First-principles data

Compound & Space group & Method & Result \\
\hline
KInPuCl5 & P-1 & HSE06 & calculated smallest valence-to-conduction band separation at the same k-point 3.29 eV \\
InNi$_{2}$SbO$_{6}$ & R3, rhombohedral & GW (G0W0@r²SCAN) & calculated smallest valence-to-conduction band separation at the same k-point 2.45 eV; bandgap calculated with spin–orbit coupling (SOC) 2.40 eV; absolute energy difference between the majority- and minority-spin VBMs 0.05 eV; energy separation between the spin-up and spin-down conduction band minima 0.00 eV; QP weight at the VBM 0.70; Z(CBM) 0.81 \\